DFT results

We ran r2SCAN+rVV10 on the tetragonal (P42/nmc) phase of ZrO2 doped with Al on 12.5% of cation sites, with 3.12% of the O sites vacant for charge compensation (+2% biaxial strain relative to the polar phase's (001) plane, lowest-energy orientation for this phase, one Zr28Al4O62 SQS cell) (remark: this method missed its lab check; the tetragonal cell is distorted, and is tetragonal only on average) and found that its mean static dielectric constant at fixed strain is 27.6, its static ε^S_33 in the film frame, with the fourfold axis in the film plane is 31.6, its lowest eigenvalue of the clamped static dielectric tensor is 18.8, its middle eigenvalue of the static dielectric tensor at fixed strain is 31.1 and its largest principal static relative permittivity ε^S is 33.0.